At the r2SCAN + SOC level, RbNaBeBr4 (P21/m) shows a r2SCAN-calculated gap including spin-orbit effects of 5.04 eV. According to r2SCAN+rVV10, KLaTeSe (R3m) has a ΔE<sub>f</sub> of -1.9 eV/atom. According to r2SCAN+U, HgCuBaF<sub>6</sub> (C2, no. 5) has a local magnetic moment on Cu of 0.79 μB. At the r2SCAN+rVV10 level, Ba<sub>6</sub>Se<sub>3</sub>SBr<sub>2</sub> (C2/m, no. 12) shows an electric field gradient V<sub>zz</sub> at S of -0.74 ×10²¹ V/m², a (V<sub>xx</sub> − V<sub>yy</sub>)/V<sub>zz</sub> at the S site of 0.00, a magnitude of the S quadrupole coupling constant of 1.25 MHz, a highest ν<sub>NQR</sub>(S) of 0.624 MHz, an electric field gradient V<sub>zz</sub> at Br of -1.41 ×10²¹ V/m² and a (V<sub>xx</sub> − V<sub>yy</sub>)/V<sub>zz</sub> at the Br site of 0.06. At the r²SCAN level, GdOCl (P4/nmm, no. 129) shows an in-plane (ab) electron effective mass of 1.9 mₑ. According to r²SCAN, Al<sub>3</sub>ZnRu<sub>2</sub> (P4/mmm, no. 123) has a K<sub>0</sub> of 172 GPa. At the r²SCAN level, RhSrAsF (P4/nmm, no. 129) shows an absorptive part ε<sub>2</sub> of the interband dielectric function averaged from 800 to 2500 nm of 5.5. At the r²SCAN level, Al<sub>2</sub>BiBO<sub>6</sub> (C2/c, no. 15) shows a m<sub>e</sub>* of 2.00 mₑ. According to r²SCAN, GaCu<sub>3</sub>Zr (P2<sub>1</sub>/m, no. 11) has an interband contribution to ε<sub>2</sub> at 0.5 eV of 66, an interband contribution to ε<sub>2</sub> at 0.75 eV of 55, an interband contribution to ε<sub>2</sub> at 1 eV of 42, an interband contribution to ε<sub>2</sub> at 1.25 eV of 34, an interband contribution to ε<sub>2</sub> at 1.5 eV of 26 and an interband contribution to ε<sub>2</sub> at 2 eV of 18. According to r²SCAN, YNiCu4 (P-6m2) has a perceptual lightness L* of 82, an a* of -3, a colour coordinate b* of 2 and a CIE 1976 a,b chroma of 3. According to r²SCAN, TaScSr<sub>2</sub>O<sub>6</sub> (C2/m, no. 12) has an electron effective mass m<sub>n</sub>* (density of states) of 1.1 mₑ, an electron effective density of states (Nc) at 300 K of 2.8e+19 cm^-3, an energy of the next conduction band above the lowest one of 0.06 eV, an effective hole mass of 2.3 mₑ, a hole DOS mass m<sub>dh</sub> of 5.3 mₑ and a N<sub>V</sub> (300 K) of 3.1e+20 cm^-3. According to r²SCAN, CrRu2Ir5 (Fmm2) has an electronic density of states N(E<sub>F</sub>) with SO coupling of 0.94 per eV per atom and a cohesive energy including spin-orbit coupling of 6.08 eV/atom. At the r²SCAN level, LaSn (Cmmm) shows a number of electrons in occupied 5p states per Sn atom of 2.7 and a centre of gravity of the occupied Sn 5p states with respect to the Fermi energy of -2.20 eV. At the r²SCAN level, Al<sub>5</sub>Ni (P4/mmm, no. 123) shows a number of electrons in occupied 3d states per Ni atom of 8.9, a centre of gravity of the occupied Ni 3d states with respect to the Fermi energy of -2.62 eV, a number of electrons in occupied 3p states per Al atom of 2.1 and a centre of gravity of the occupied Al 3p states with respect to the Fermi energy of -4.53 eV. At the r²SCAN level, ZnCdBa<sub>2</sub>As<sub>2</sub>F<sub>2</sub> (P-4m2, no. 115) shows an avg. Bader charge (Ba) of 1.57 e, an avg. Bader charge (Cd) of 0.45 e, an avg. Bader charge (Zn) of 0.49 e, an avg. Bader charge (As) of -1.18 e and an avg. Bader charge (F) of -0.86 e. At the r2SCAN+rVV10 level, BiLa<sub>3</sub>NTe (P2<sub>1</sub>/m, no. 11) shows a La 5d contribution to N(E<sub>F</sub>) in states per eV per La atom of 0.70, a La 4f contribution to N(E<sub>F</sub>) in states per eV per La atom of 0.076, a Bi 6s contribution to N(E<sub>F</sub>) in states per eV per Bi atom of 0.004, a Bi 6p contribution to N(E<sub>F</sub>) in states per eV per Bi atom of 0.087, a N 2p contribution to N(E<sub>F</sub>) in states per eV per N atom of 0.072 and a Te 5s contribution to N(E<sub>F</sub>) in states per eV per Te atom of 0.006.